1. W (space group Im-3m), Os on W's site at the 1/2⟨111⟩ edge dislocation, Burgers vector 1/2⟨111⟩, line along ⟨112⟩, glide plane (110), one defect per 7.7 Å of line: PBEsol shortest interatomic distance to Os in the bulk crystal 2.74 angstrom, Löwdin charge of Os in the bulk 0.26 e
2. isolated neutral Mg–Zr atom pair, lowest state found, head-on (180° c.m. scattering), c.m. energies: scalar-relativistic CCSD(T) (remark: not checked against measurements) closest-approach distance at 3 eV 2.041 angstrom, closest-approach distance at 10 eV 1.626 angstrom, closest-approach distance at 30 eV 1.317 angstrom, closest-approach distance at 100 eV 0.995 angstrom, closest-approach distance at 300 eV 0.717 angstrom, closest-approach distance at 1000 eV 0.4981 angstrom
3. amorphous InGaZnO4, O atom (bonded to 1 In, 1 Ga and 2 Zn; 3.89 Å from the defect) at interstitial H (charge +1; as a hydroxyl; nearest metals Zn at 2.4 Å, In at 2.7 Å, In at 2.9 Å, Zn at 2.9 Å and In at 2.9 Å): r2SCAN (remark: such values missed their lab check; a learned potential made the glass; includes a lasting rearrangement of the glass) ¹⁷O quadrupolar coupling constant C_Q -2.75 MHz, quadrupolar asymmetry 0.15
4. interstitial F at the 52.2° Σ75 asymmetric GB in bcc Mo with (3 -4 0)/(2 -11 10) planes, site ranked 67 of 129 by stability with a machine-learned interatomic potential (1 = most stable), 0.67 solute atoms/nm²: PBEsol (remark: not checked against measurements) energy of segregation from the most favorable bulk Mo site (negative for exothermic segregation) -0.97 eV
5. Cu (space group Fm-3m), S trapped at a vacancy: r2SCAN+rVV10 on rescaled r2SCAN geometries (remark: not checked against measurements) log₁₀(N_vac/N_host) for a trapped S fraction of 0.5 at T = 100 °C -47.6, log₁₀(N_vac/N_host) for a trapped S fraction of 0.5 at T = 400 °C -26.9, log₁₀(N_vac/N_host) for a trapped S fraction of 0.5 at T = 800 °C -17.3
6. CCN* → C2* + N* on the Si-terminated C54-TiSi2(111) surface: r2SCAN+rVV10//rev-vdW-DF2 (remark: not checked against measurements; the surface itself rearranges) reaction energy for separately adsorbed reactants and products -0.17 eV
7. dissociative electron capture by gaseous SiH2F2 to give SiH2F + F⁻: CCSD(T)//ωB97X-D3(BJ) (remark: not checked against measurements) thermodynamic threshold (T = 0 K) 3.51 eV
8. alpha-GaN, V_N–H_i pair, charge +1, spin 1/2, about Cs symmetry, nucleus: Ga with 3 N at 1.91 to 1.95 Å, with the most spin, mean of 2 alike: HSE06 (remark: this charge is never the stable one) e²qQ/h for ⁶⁹Ga 51.6 MHz, η_EFG 0.27, Voronoi spin population of the atom 0.221 electrons, s-orbital spin population in the atom's PAW sphere 0.041 electrons, spin-up minus spin-down p occupation in the atom's PAW sphere 0.081 electrons, integrated d spin density inside the atomic PAW sphere 0.009 electrons
9. α-quartz SiO2(10-10) with 7.6 vicinal silanols per nm², C atom (in C3H9Si; bonded to 3 H and Si; one of 3 alike) of the adsorbed product of the step O-H* + SiMe3(NMe2) → O-SiMe3* + HNMe2, adsorbed at an areal density of 0.76/nm²: r2SCAN on r2SCAN+rVV10 geometries (remark: the product may have lower forms) net Bader charge of the carbon atom in the ground state -0.79 e, q_Bader(C) with the core hole (hole charge included) -1.43 e, adsorbate Bader electron gain in the core-hole state (overstates charge transfer) 0.08, highest minus lowest initial-state C 1s core-level shift (CLS) among like atoms 0.18 eV
10. tetragonal ZrO2 in P42/nmc with Y at 12.5% and Ti at 6.25% of the cation sites and O vacancies at 3.12% of the O sites for charge neutrality, stress-free, Zr26Y4Ti2O62 SQS supercell, one configuration: PBEsol (remark: the same calculation in r2SCAN+rVV10 missed its lab check; the polar phase is strongly distorted) energy referenced to the polar Pca21 structure -27.4 meV per formula unit
11. reaction Rh(CH2CHCHCH2)(Cp)* + O* → Rh(CH2CHCHCH2)* + cyclo[CH(O)CHCHCHCH]* on Rh(111): harmonic transition-state theory on optB88-vdW//rev-vdW-DF2 (remark: the same calculation in rev-vdW-DF2 missed its lab check on barriers; a lower path, on which other bonds change too, may exist; only an estimate, as no saddle converged) log10 k_fwd (s⁻¹ per site, unit coverages) at 200 °C -3.4, log10 k_fwd (s⁻¹ per site, unit coverages) at 300 °C -0.6, log10 k_fwd (s⁻¹ per site, unit coverages) at 400 °C 1.3, log10 kb (s⁻¹ per site, unit coverages) at 300 °C 3.4
12. Br-covered Pt(111) at a coverage of 3.7 Br atoms/nm², starting from the clean surface, reaction HBr(g) → Br(surface) + 1/2 H2(g), surface unit cell of 0.80 nm²: rev-vdW-DF2//r2SCAN+rVV10 (remark: r2SCAN+rVV10 missed its lab check; r2SCAN+rVV10's magnetism here may be an artefact) average reaction energy from zero to this coverage -1.01 eV
13. gas-phase reaction MoOF4 + SiH(OSiH3)3 → MoH(OSi(OSiH3)3)F4, second reactant: a molecular model of a hydride; surface modeled: silica: ωB97M-V//ωB97X-D3(BJ) (remark: not checked against measurements) H(products) − H(reactants) at 298 K -0.7 kJ mol⁻¹, reaction Gibbs energy ΔrG at 100 °C and 1 bar 67.9 kJ mol⁻¹, reaction Gibbs energy ΔrG at 200 °C and 1 bar 86.6 kJ mol⁻¹, reaction Gibbs energy ΔrG at 300 °C and 1 bar 105.2 kJ mol⁻¹, reaction Gibbs energy ΔrG at 400 °C and 1 bar 123.7 kJ mol⁻¹
14. W/o-Hf0.5Zr0.5O2/W stack in short circuit ((001)-oriented Pca2_1 film, (110)-oriented metal), 8 cation planes thick, ordered alloy, at +1% biaxial strain, bcc W strained to fit the film, abrupt single-domain model, polarization counted from cubic fluorite, at the interface that the polarization points toward: r2SCAN+rVV10 (remark: not checked against measurements) vertical distance between the outermost film cations and the electrode's surface plane 2.54 angstrom, electrode rumpling (first atomic layer) 0.33 angstrom, total Bader charge in the interface-side half of the electrode slab -0.04 e/nm², average atoms-in-molecules (AIM) charge q(O) of the film's outermost oxygen -1.26 e, signed distance from the film's outermost cation plane to its outermost oxygen atom (outward positive) 0.90 angstrom
15. Al2O3 on (0001) GaN, O atom (bonded to 3 Al at 1.72 to 1.85 Å; 4.4 Å from the defect's centre; 5.1 Å into the amorphous Al2O3 from the interface at the Ga face (0001) of GaN) at an O vacancy (charge +2; 3.6 Å into the amorphous Al2O3 from the interface at the Ga face (0001) of GaN) in a stack: HSE06 (remark: one small model of the interface; the glass has partly ordered; includes a wider rearrangement of the stack) q_IAO(O) in the ground state -0.92 e
16. an O vacancy near the interface of amorphous SiO2 on amorphous InGaZnO4, 1.6 Å into the amorphous SiO2 from interface 1, total charge 0, reaction: the O vacancy + H2 → 2 H on its cations: HSE06 (remark: one path at one site in one model; the bonds that change differ from those named; may include a change elsewhere in the stack; not checked against measurements) Ea,fwd 1.84 eV, barrier height for the reverse reaction 2.20 eV, energy change of the reaction (products minus reactants) -0.36 eV
17. polar orthorhombic (Pca21) ZrO2 with La on 6.25% of the cation sites and compensating vacancies on 1.56% of the O sites, coherently strained (001) film, 0% biaxial, disorder represented by one Zr30La2O63 quasirandom cell, single ferroelectric domain, 1-axis long, 3-axis parallel to the fluorite-referenced polarization: PBEsol (remark: not checked against measurements) second-order elastic constant C44 77 GPa, second-order elastic constant C55 72 GPa, second-order elastic constant C66 102 GPa
18. gas-phase reaction SnF4 + H2S → SnF3(SH) + HF: ωB97M-V//PBE0-D3(BJ) (remark: not checked against measurements; the barrier from the reactants' complex may be much higher) enthalpy of activation at 298 K (one step, relative to separated reactants) 11.4 kJ mol⁻¹, one-step free-energy barrier at T = 298 K and p = 1 bar, measured from the isolated reactants 52 kJ mol⁻¹, one-step free-energy barrier at T = 500 K and p = 1 bar, measured from the isolated reactants 81 kJ mol⁻¹, one-step free-energy barrier at T = 700 K and p = 1 bar, measured from the isolated reactants 110 kJ mol⁻¹
19. RhSn2 (space group Cmce), r2SCAN structure, axes b < c < a: PBEsol areal ballistic conductance for transport normal to the (001) plane 0.417 ×10¹⁵ S/m², areal ballistic conductance for transport normal to the (100) plane 0.165 ×10¹⁵ S/m², areal ballistic conductance for transport normal to the (010) plane 0.414 ×10¹⁵ S/m², areal ballistic conductance for transport normal to the (110) plane 0.378 ×10¹⁵ S/m², areal ballistic conductance for transport normal to the (101) plane 0.380 ×10¹⁵ S/m², areal ballistic conductance for transport normal to the (011) plane 0.391 ×10¹⁵ S/m²
20. SiC (space group P63mc), Se on Si's site at the double Shockley stacking fault (6,2) on (0001), 4H polytype, Zhdanov numbers counted towards the Si face, charge 0, relative to its cubic site in the bulk: r2SCAN (VASP) (remark: not checked against measurements; a lower structure may be missing) relative energy of the site in a cubic-stacked layer 0.9 Å from the fault centre towards the anion-terminated face 0.039 eV, relative energy of the site with local cubic stacking 1.6 Å from the fault midplane on the cation-face side 0.034 eV, relative energy of the site in a cubic-stacked layer 3.5 Å from the fault centre towards the anion-terminated face 0.081 eV, relative energy of the site with local cubic stacking 4.1 Å from the fault midplane on the cation-face side 0.043 eV, site energy at 13.5 Å from the fault center toward the anion face (hexagonal stacking) 0.284 eV
21. single Pd atom on freestanding monolayer h-BN with a divacancy, adatom at its binding site: r2SCAN+rVV10 Bader charge on the Pd atom 0.16 e, Hirshfeld moment on Pd 0.80 μ_B, total magnetization 2 μ_B, minimum Pd–N distance 2.06 angstrom, minimum Pd–B distance 2.08 angstrom
22. amorphous TiO2 network, reaction Ti-O + HF → Ti-F + H-O of one molecule with one Ti-O bond, for one representative 1.92 Å Ti–O bond, attacked Ti coordinated by 6 O, leaving O by 3 Ti, at 97° and 155° to the breaking bond: r2SCAN+rVV10 (remark: this method missed its lab check on reaction energies; a learned potential made the glass; the search is unsure in glasses with a metal; the molecule splits at another bond first; the attacked bond doesn't fully break) change in Gibbs free energy on reaction at 1 bar per gaseous species and 25 °C 0.29 eV, change in Gibbs free energy on reaction at 1 bar per gaseous species and 400 °C 0.89 eV, change in Gibbs free energy on reaction at 1 bar per gaseous species and 900 °C 1.66 eV
23. gallium-doped wurtzite Al0.75Sc0.25N (16.7% of cation sites), (0001)-oriented film at -1% epitaxial strain, biaxial, one Al28Sc12Ga8N48 special quasirandom structure, uniform switching through the hexagonal layered (h-BN-type) phase: HSE06 on r2SCAN+rVV10 geometries (remark: not checked against measurements) energy barrier for polarization reversal 403.3 meV per formula unit
24. unfunctionalized Cu2O(111), ordered monolayer of the phosphonic acid C7H9O3P (R-PO(OH)2 → RPO3H* + H*, R = benzyl, H* on a surface anion), 3-molecule cell, 4.84 molecules/nm²: optB88-vdW on rev-vdW-DF2 geometries (remark: not checked against measurements; a non-stoichiometric surface may be more stable; not every molecule is bonded to the surface; protons moved, so the layer isn't quite the equation's product; includes a rearrangement of the surface) SAM formation energy per molecule vs the unfunctionalized surface and gas-phase precursor (negative if exothermic) -2.49 eV
25. the gas-phase dissociation Ga(O)Me⁺ → GaO + CH3⁺: ωB97M-V//ωB97X-D3(BJ) (remark: not checked against measurements) dissociation energy D_0 3.46 eV
26. *CH3NHCH2CH2N(CH3)CH3 → *CH3N(CH3)CH2CH2NCH3 + *H on CoSi2(111) (Si-terminated): r2SCAN+rVV10//rev-vdW-DF2 (remark: the same calculation in rev-vdW-DF2 missed its lab check) Ea from the adsorbed reactant 0.82 eV, ETS − E(gas-phase reactant) -1.23 eV
27. beta-Si3N4, Si_N–V_N pair, charge +1, spin 1/2, on the N site with 3 Si at a mean 1.73 Å and the N site with 3 Si at a mean 1.74 Å, about C1 symmetry, nucleus: Si with 3 N at 1.73 Å, with the most spin: r2SCAN on HSE06 geometries (remark: the isotropic part lacks core polarization) ²⁹Si a_iso -450 MHz, ²⁹Si dipolar hyperfine coupling T (A∥ = a_iso + 2T) -34.1 MHz
28. corundum (Al2O3), Si_Al, defect charge -1, C3 point symmetry: PBEsol at r2SCAN's lattice average Si–O bond length over 3 bonds to the defect Si 1.733 angstrom
29. 2-atom Ir cluster on Ru(0001), with a full layer of H in fcc hollows, most stable isomer identified, with any surface reaction: r2SCAN+rVV10 (remark: it reacts with the surface, and a lower structure may well be missing) shortest intracluster Ir–Ir distance 2.60 angstrom, shortest bond length to surface H 1.57 angstrom, net Bader charge of the cluster 0.10 e, net spin magnetization of the cluster by Hirshfeld partitioning 0.0 μ_B, adhesion energy relative to the free cluster frozen in its supported geometry (positive = bound) 8.96 eV
30. otherwise H-passivated Si(001)-2×1 surface with rebonded SB steps, reaction H2Se(g) → SeH* + H* (dissociative adsorption) at two neighbouring rebonded atoms at a step's foot (bare Si and bare Si), surface cell area 4.73 nm²: transition-state theory on RPBE//r2SCAN+rVV10 (remark: r2SCAN+rVV10 missed its lab check on barriers) decadic logarithm of the rate per available site in 1/s, from the gas phase over the barrier, at 1 Torr and 400 °C 2.4, decadic logarithm of the rate per available site in 1/s, from the gas phase over the barrier, at 1 Torr and 600 °C 2.5, decadic logarithm of the rate per available site in 1/s, from the gas phase over the barrier, at 1 Torr and 800 °C 2.7, decadic logarithm of the rate per available site in 1/s, from the gas phase over the barrier, at 1 Torr and 1000 °C 2.8
31. H-terminated Ge(110) except at the reaction site, reaction Ge2H6(g) → Ge2H5* + H* (dissociative adsorption) at two bonded surface atoms (bare Ge and bare Ge), surface cell area 1.36 nm²: transition-state theory on HSE06-D3(BJ)//r2SCAN+rVV10 (remark: r2SCAN+rVV10 missed its lab check on barriers) decadic logarithm of the rate per available site in 1/s, from the gas phase over the barrier, at 1 Torr and 300 °C -0.1, decadic logarithm of the rate per available site in 1/s, from the gas phase over the barrier, at 1 Torr and 400 °C 0.2, decadic logarithm of the rate per available site in 1/s, from the gas phase over the barrier, at 1 Torr and 500 °C 0.3, log10 k_ads→TS (k in s⁻¹) at 300 °C 5.9, log10 k_ads→TS (k in s⁻¹) at 400 °C 6.8, log10 k_ads→TS (k in s⁻¹) at 500 °C 7.5
32. AbA/BcB/CaC-stacked 3-layer WSe2, bottom-up stacking notation, uppercase anions, clamped-ion calculation in an external out-of-plane field D/ε0 (up is positive), top-minus-bottom vacuum potential difference with the external ramp removed: r2SCAN+rVV10 (remark: not checked against measurements) potential step ΔV under a vertical field of 2 V/nm 3232.1 mV